With DFT (r2SCAN), we obtain for the 119Sn Mössbauer parameters of orthorhombic Mg2Zn2Sn [Cmmm, No. 65] a Sn isomer shift δ (vs. CaSnO3 or SnO2) of 2.23 mm/s, a quadrupole splitting (QS) at the Sn site of -0.86 mm/s, a Vzz(Sn) of 10.4 ×10²¹ V/m² and an EFG asymmetry (Sn) of 0.15.